SrZn₂Al₆ (P4/mmm) was studied in r²SCAN, where its magnitude of the Zn quadrupole coupling constant equals 7.95 MHz and its highest Zn NQR frequency equals 2.38 MHz. Ba₂(CN₂)BrCl (Cm) was studied in r2SCAN+rVV10, where its Bader partial charge averaged over Ba sites equals 1.59 e, its Bader partial charge averaged over C sites equals 1.68 e, its Bader partial charge averaged over N sites equals -1.63 e, its Bader partial charge averaged over Br sites equals -0.78 e and its Bader partial charge averaged over Cl sites equals -0.82 e. ScF3 (Pm-3m) was studied in r²SCAN, where its formation energy relative to the convex hull equals 0.0 meV/atom, its cohesive energy (E_coh) equals 5.92 eV atom⁻¹ and its density equals 2.59 g/cc. When it is measured, the cohesive energy is 5.86 eV per atom (heats of formation) and the density is 2.53 g/cm³ (293 K). Ba₄CaU₃O₁₂ (C2/m) was studied in r2SCAN+U, where its effective density of states in the valence band at room temperature equals 6.8e+20 per cm³, its splitting between the top valence band and the next same-spin band equals 0.00 eV and its E_VBM − E_VBM(opposite spin) equals 2.68 eV.